Computed values

When a C atom (bonded to 3 H and Al, and to Ta of the surface) of intact adsorbed AlMe2Cl on clean, distorted cubic TaN(100) surface (surface concentration Γ = 0.65 nm⁻²) is calculated with r2SCAN ΔSCF on r2SCAN+rVV10 geometries (remark: its lab check passed, but had no case like this; the thin slab distorts; the surface is metastable, as it has a lower form; the slab is probably too thin, so it may be 0.4 eV off), the core-level C 1s binding energy (from the Fermi level, calibrated to one measured line) is 284.65 eV.
When the etch step F(g) → F (on the site's own Sn), with none of the surface's bonds parted (the first reaction of F• near the Sn-Si back bond of (*Si)2SnF2; once the site has reacted with 1 F2; Sn in place of the reacting Si atom) on Si(100)-(2×1) surface with every surface dimer terminated by one F per atom (in-plane supercell area: 1.18 nm2) is calculated with r2SCAN+rVV10 (remark: this method missed its lab check on barriers; a barrierless path may exist; another bond may react more easily; its electronic state is in doubt; semilocal DFT tends to lower or remove radicals' barriers; the etchant has already bound at the start; the saddle may be that of another motion), the activation barrier (from the start of the path) is 0.07 eV and the transition-state energy (relative to the separated reactants) is -3.09 eV.
We ran DD-PBE0 on HSE06 geometries on a lanthanum dopant on a hafnium site in monoclinic hafnium dioxide (charge +2, spin 3/2, about C1 symmetry, nucleus: O with 3 Hf at 2.09 to 2.24 Å and 1 O at 2.31 Å, 8.01 Å from the atom with the most spin) (remark: a lower, rearranged state exists) and found that its isotropic ¹⁷O hyperfine coupling a is -16.9 MHz, its axial ¹⁷O hyperfine coupling b (A∥ = a + 2b) is -22.0 MHz, its quadrupole coupling eQVzz/h of ¹⁷O is -6.73 MHz and its net spin on the atom (in its Voronoi cell) is 0.413 electrons.
When a pair made of a hydrogen interstitial and an oxygen vacancy in cuprite dicopper oxide (-1 charge state, C_2v configuration) is calculated with HSE06 at r2SCAN's lattice, the mean distance from H to 2 Cu neighbours (for the defect's H, 72-site cell, one k-point) is 1.685 Å.
When the band of the rock of CH2 bonded to two C (mixed with the Si-O stretch of OH bonded to Ir and Si; bend of CH bonded to two C and Ir; the 2nd highest in wavenumber of 5 such; one mode per cell) at the reacting site after the step O-H* + Ir(EtCp)(cod) → O-Ir(cod)* + EtCpH (cod = 1,5-cyclooctadiene) on α-cristobalite SiO2(101) with 4.9 single silanols per nm² (1.6 nm² cell) is calculated with rev-vdW-DF2 (remark: not checked against measurements; the product may have lower forms), the infrared intensity (per cell, field normal to the surface) is 5.5 km/mol.
We ran r2SCAN ΔSCF on r2SCAN+rVV10 geometries on a surface N atom (bonded to 4 Al; 0.1 Å below the adsorbate-free surface's top heavy atom) beside reacted F2 (split into 2 × F (on Al)) on clean (10-10)-oriented AlN surface (surface concentration Γ = 1.08 nm⁻²) (remark: its lab check passed, but had no case like this; other products may be lower) and found that its core-level N 1s binding energy (from the vacuum level of the adsorbate-free surface, calibrated to one measured line) is 401.02 eV, its core-level N 1s binding-energy shift (relative to the substrate's own line) is -0.08 eV, its initial-state part of the N 1s shift (relative to the substrate's own line) is -0.36 eV and its final-state (screening) part of the N 1s shift (relative to the substrate's own line) is 0.28 eV.
When an ordered monolayer of the carboxylic acid C13H26O2 (R-COOH → RCOO* + ½ H2, R = dodecyl) on bare (001) facet of the β polymorph of Mo2N (coverage 3.69 molecules nm⁻², 2 per surface cell) is calculated with optB88-vdW on rev-vdW-DF2 geometries (remark: not checked against measurements; r2SCAN+rVV10's magnetism here may be an artefact; noisy by about 0.05 eV), the work function of the uncoated surface is 4.15 eV.
When the band of the symmetric Mo-O stretch of O bonded to Ga and Mo (mixed with the Ga-O stretch of O bonded to Ga and Mo; one mode per cell) at the reacting site after the step O-H* + O-MoO2Cl* → (O)2MoO2* + HCl (earlier: MoO2Cl2 binds at O-H and loses Cl as HCl) on a-InGaZnO4 (6.9 OH/nm²) (slab model with a cell area of 1.2 nm²) is calculated with rev-vdW-DF2 (remark: one small patch, and a learned potential made the glass; the product may have lower forms), the mean length of the stretching bonds is 1.856 Å.
When an O atom (neighbours Ga at 1.90 Å (which has 6 O), Ga at 2.00 Å (6 O), In at 2.14 Å (5 O)) in amorphous mixed oxide of indium, gallium and zinc in the atomic proportions 1:4:1 (quenched structure 2, no defects, broadening of 1 eV, energy axis shifted so the ZnO peak matches experiment) is calculated with r2SCAN with half a core hole (remark: such values missed their lab check; a learned potential made the glass), the onset of the O K-edge absorption (where the cross-section reaches 0.25 Mb) is 531.84 eV, the centroid of the O K-edge absorption (over 528 to 548 eV) is 539.22 eV, the peak energy of the O K-edge absorption (1st of 3 peaks) is 535.1 eV, the peak energy of the O K-edge absorption (2nd of 3 peaks) is 540.2 eV and the peak energy of the O K-edge absorption (3rd of 3 peaks) is 544.6 eV.
We ran LAK on r2SCAN geometries on an O atom (bonded to 3 Ga and 1 Zn; 2.40 Å from the defect) at an O vacancy with one H 3.0 Å away (charge -1; as H on metal; the missing O was bonded to 2 Ga and 2 Zn; the metals nearest to the vacant site are Ga at 1.1 Å, Ga at 1.7 Å, Zn at 2.5 Å, Ga at 3.2 Å and Zn at 3.4 Å) in a-GaZnO (Ga:Zn = 2:1) (remark: such values missed their lab check; a learned potential made the glass; metals trap two of the electrons; includes a lasting rearrangement of the glass) and found that its quadrupole coupling C_Q of ¹⁷O is 2.40 MHz.
When the elementary step SiH3CH3* → CH3* + SiH3* over Si/Ti-terminated C54-TiSi2(131) with lattice axes ordered a < b < c is calculated with optB88-vdW//rev-vdW-DF2 (remark: the same calculation in rev-vdW-DF2 missed its lab check; a lower path, on which other bonds change too, may exist), the activation barrier from the adsorbed reactant is 1.20 eV and the energy of the transition state relative to the gas-phase reactant is 0.10 eV.
When a silver dopant on a gallium site in zincblende gallium(III) phosphide (net magnetization 2 μB (q = 0), 1 μB (q = -1)) is calculated with DD-r2SCAN (remark: the spin is unsure; from an extrapolated curve; such barriers missed their lab check, and real ones can be far lower), the classical capture barrier from the configuration-coordinate curves (hole capture at charge -1) is 0.40 eV.
We ran r2SCAN+rVV10//rev-vdW-DF2 on cyclo[C(CHCH2)CHCHCHCH]_ad + O_ad → cyclo[C(CHCH)CHCHCHCH]_ad + OH_ad on the (100) surface of Rh (remark: not checked against measurements) and found that its reaction energy (each species adsorbed separately) is -0.03 eV.
When a nitrogen-on-boron antisite in c-boron nitride (net magnetization 1 μB (q = +1), 0 μB (q = 0)) is calculated with HSE06 (remark: such values missed their lab check), the emission width at 0 K (electron capture at charge +1) is 0.71 eV and the emission width at 0 K (hole capture at charge 0) is 0.71 eV.
We ran detailed balance with unit sticking on r2SCAN+rVV10//rev-vdW-DF2 on the cyclic surface species cyclo[CH(CH2CH3)CH2CH2CH2CH2] on the mixed aluminum/ruthenium-terminated RuAl(110) face (remark: the same calculation in rev-vdW-DF2 missed its lab check on binding energies; the slab's lower magnetic state isn't used) and found that its log10 of the desorption rate constant in s⁻¹ (200 °C) is 5.3, its log10 of the desorption rate constant in s⁻¹ (300 °C) is 7.4 and its log10 of the desorption rate constant in s⁻¹ (400 °C) is 8.9.
We ran HSE06 on Sn on Ga's site next to Zn on Ga's site in beta-Ga2O3 (space group C2/m) (charge +1, spin 1/2, on the Ga site with 4 O at a mean 1.84 Å and the Ga site with 6 O at a mean 2.00 Å, about Cs symmetry, nucleus: Ga with 6 O at 1.92 to 2.08 Å, 2.05 Å from the atom with the most spin, mean of 2 alike) (remark: the isotropic part lacks core polarization) and found that its principal ⁶⁹Ga hyperfine value (smallest in size) is -49.4 MHz, its principal ⁶⁹Ga hyperfine value (middle in size) is -50.2 MHz and its principal ⁶⁹Ga hyperfine value (largest in size) is -51.6 MHz.
When a short-circuited Mo(110)/Hf0.5Zr0.5O2(001)/Mo(110) capacitor with a polar Pca2_1 film (8 cation planes thick, ordered alloy, bcc Mo strained to fit the film, abrupt single-domain model, polarization counted from cubic fluorite, with 1/2 H added for each outermost cation at its top interface, at the bottom electrode) is calculated with RPBE on r2SCAN+rVV10 geometries (remark: the same calculation in r2SCAN+rVV10 missed its lab check; includes any change in the interface's bonding), the change in the electron barrier on polarization switching (pointing away from the electrode minus toward it) is 0.12 eV.
When SiC (carborundum) (space group P63mc) (B4 structure, tensile axis ∥ [2-1-10], uniaxial stress state) is calculated with r2SCAN, the true tensile stress (at 30% tensile strain) is 62.2 GPa, the true tensile stress (at 32.5% tensile strain) is 61.7 GPa and the true tensile stress (at 35% tensile strain) is 60.7 GPa.
When the reaction N2H4* → NH2NH* + H* on Ru(10-15) precovered with 1.8 acac per nm² (1.69 nm² cell, acac: acetylacetonate) is calculated with optB88-vdW//rev-vdW-DF2 (remark: the same calculation in rev-vdW-DF2 missed its lab check on clean surfaces' barriers; the clean surface's cell may differ in width), the energy of the transition state less that on the clean surface, both relative to the gas is -0.22 eV.
When H_i near the Si3N4/GaN(1-100) interface (5.8 Å into the GaN from interface 2, bonded to 1 Ga + 1 N at charge +1, bonded to 3 Ga at charge -1) is calculated with HISS (remark: one site in one model; the same calculation in HSE06 missed its lab check), the transition level above valence band of GaN (+1/-1) is 3.26 eV.
We ran TASK on C on O's site with added H near the interface of amorphous Al2O3 on amorphous InGaZnO4 (0.1 Å into the amorphous InGaZnO4 from interface 2) (remark: one site in one model; the glass itself may hold the carrier; the defect moves or rebonds away from this site; its depth differs with its charge; the same calculation in HSE06 missed its lab check) and found that its transition level above valence band of amorphous InGaZnO4 (+3/-1) is 1.90 eV.
When the polar Pca2₁ phase of ZrO2 with 3.12 cat.% Al and Cl on 1.56% of anion sites (zero stress, one Zr31AlO63Cl special quasirandom structure (SQS)) is calculated with r2SCAN+rVV10 (remark: not checked against measurements), the calculated band gap (counting any defect levels) is 4.4 eV.
When gaseous Al(Me-amd) (name: (N,N'-dimethylacetamidinato)aluminium) is calculated with G0W0@ωB97X-D3(BJ)//ωB97X-D3(BJ) (remark: not checked against measurements), the binding energy of occupied level 2 (counted from the highest, with levels of like energy grouped) is 8.3 eV, the binding energy of occupied level 3 (counted from the highest, with levels of like energy grouped) is 11.4 eV, the binding energy of occupied level 4 (counted from the highest, with levels of like energy grouped) is 12.0 eV, the binding energy of occupied level 5 (counted from the highest, with levels of like energy grouped) is 12.1 eV, the binding energy of occupied level 6 (counted from the highest, with levels of like energy grouped) is 13.8 eV and the binding energy of occupied level 7 (counted from the highest, with levels of like energy grouped) is 14.4 eV.
We ran PBE0-D3(BJ)//ωB97X-D3(BJ) on gaseous Mo(PH3) (name: (phosphine)molybdenum) (remark: not checked against measurements; a species has a lower, rearranged form) and found that its adiabatic electron affinity (the anion is in loosely held pieces) is 0.31 eV.
We ran RPBE on a lone In ad-atom on Au(111) (remark: the same calculation in r2SCAN+rVV10 missed its lab check on barriers) and found that its hopping diffusion barrier in the easiest direction is 0.036 eV and its barrier for exchange with a surface atom is 0.439 eV.
We ran r2SCAN+rVV10 on layered hexagonal (held flat) Al0.67Sc0.33N with C on 4.17% of the anion sites and O on 4.17% of the anion sites (zero stress, one Al32Sc16C2N44O2 special quasirandom structure (SQS)) and found that its mean Bader charge of Al is 2.50 e, its mean Bader charge of Sc is 1.88 e, its mean Bader charge of N is -2.31 e, its mean Bader charge of O is -1.54 e and its mean Bader charge of C is -2.86 e.
When the reaction AlH2(hfac)* → AlH(hfac)* + H* on Al/Cu-terminated θ-CuAl2(101) (hfac: hexafluoroacetylacetonate) is calculated with optB88-vdW//rev-vdW-DF2 (remark: the same calculation in rev-vdW-DF2 missed its lab check; the barrier may be too low, as DFT didn't follow the whole path), the activation barrier from the adsorbed reactant is 0.48 eV and the energy of the transition state relative to the gas-phase reactant is -1.69 eV.
When gaseous NiCl2(NH3) (name: amminedichloronickel) is calculated with binary-encounter-Bethe (BEB) theory on G0W0 levels//ωB97X-D3(BJ) (remark: not checked against measurements), the peak total electron-impact ionization cross section is 13.1 Å² and the electron energy at the peak of the ionization cross section is 81 eV.
We ran HSE06-D3(BJ)//r2SCAN+rVV10 on the reaction H2 → H* + H* (dissociative adsorption) on monolayer MoS2, with one top S in 16 missing (computational cell spanning 1.40 nm^2) (remark: its k-points omit Γ, so the gap may be too wide) and found that its calculated gap of the thin slab with its surface states (before the step) is 1.68 eV, its highest occupied level of the slab (before the step, relative to vacuum) is -6.28 eV and its lowest unoccupied level of the slab (before the step, relative to vacuum) is -4.60 eV.
When a ruthenium dopant on a gallium site in alpha-gallium(III) nitride (charge 0, spin 1/2, about Cs symmetry, nucleus: Ga with 4 N at 1.95 to 1.96 Å, 3.24 Å from the atom with the most spin, mean of 2 alike) is calculated with DD-PBE0 on HSE06 geometries, the quadrupole coupling eQVzz/h of ⁶⁹Ga is 4.51 MHz and the net spin on the atom (in its Voronoi cell) is 0.005 electrons.
When a Cl atom (bonded to Si of the surface; one of 2 alike) of reacted Cl2 (split into 2 × Cl (on Si)) on pristine (0001) facet of β-phase Si3N4 (surface concentration Γ = 0.67 nm⁻²) is calculated with r2SCAN+rVV10 (remark: the surface is metastable, as it has a lower form; other products may be lower), the bond length Cl-Si (to the surface) is 2.01 Å and the height above the adsorbate-free surface's top heavy atom is 1.5 Å.
We ran a collision-limit estimate on CCSD(T)//PBE0-D3(BJ) on the gas-phase reaction InMe2(GeH3) → InMe2 + GeH3 (remark: not checked against measurements) and found that its log10 of an upper bound on the high-pressure rate constant in s⁻¹ (200 °C) is -10.9, its log10 of an upper bound on the high-pressure rate constant in s⁻¹ (300 °C) is -5.9 and its log10 of an upper bound on the high-pressure rate constant in s⁻¹ (400 °C) is -2.4.